Calculated properties

With OFR2, we obtain for cubic NbO (niobium(II) oxide) [Pm-3m] a N(E) within ~0.2 eV of E_F of 0.359 states/eV per atom.
With TPSS, we obtain for SrCuSCl [P4/nmm] a calculated minimum vertical band gap of 1.174 eV.
Calculations on monoclinic PbHfSiO5 [C2/c] (under biaxial strain of -1.5% in the (100) plane) with DFT (PBEsol) yield a reciprocal of the direction-averaged inverse hole effective mass of 1.044 m₀, an energy relative to the unstrained structure of 6.542 meV per atom and an average in-plane stress (tensile positive) of -4.962 GPa.
Calculations on monoclinic Co2Pt2Cu3 [C2/m] (+1.5% biaxial strain in (001), no Poisson relaxation) with PBEsol+DMFT yield a max. long-lived d moment (PM state) of 1.469 μB, a max. instantaneous d moment of 1.816 μB and a quasiparticle mass enhancement of 5.302.